Q: What does PBEsol+U give for Hg2Zn2SSe2Te (Pmm2, no. 25)?
A: The mixing energy relative to Hg4SSe2Te and Zn4SSe2Te in the Pmm2 structure is 23.10 meV/atom.